Simulation summary

Ni2GeSi (space group P21) (+2.4% biaxial strain in the (001) plane, other dimensions held) was studied in DFT (PBEsol), where its electronic density of states near the Fermi level (within about 0.2 eV) equals 0.395 states/eV per atom, its energy relative to the unstrained structure equals 14.62 meV atom⁻¹ and its mean in-plane normal stress in the tension-positive convention equals 7.738 GPa.